r²SCAN+rVV10 run on TiCr2S6 (C2/m) finished: magnetic moment per atom = 0.5 μB per atom
HSE run on Mn4P2O9 (#62) finished: magnetic moment per atom = 1.3 μB per atom